Calculated properties

Ag1 Ba2 F1 O2 (R-3m) by r2SCAN + SOC => energy separation of the spin-split valence bands 0.00 meV, valence-band spin-splitting coefficient α 0.00 eV Å, conduction band spin-splitting energy 0.00 meV, conduction-band spin-splitting coefficient α 0.00 eV Å
C<sub>14</sub>H<sub>28</sub>N<sub>2</sub>O<sub>6</sub> (P-1) by r2SCAN+rVV10 => hole eff. mass (3° from a) 2.1 m_e, effective hole mass 16° away from the [01−1] direction 9.1 m_e